AlIrO₄ (I4₁md) by r2SCAN meta-GGA → density of states within about 0.4 eV of the Fermi level 0.296 states/eV per atom